Computed values

When the (110) surface of YZr3N4 (space group Cmmm) (ending in half a plane of YZr over 2 N) is calculated with DFT (r2SCAN), the electron work function is 3.67 eV.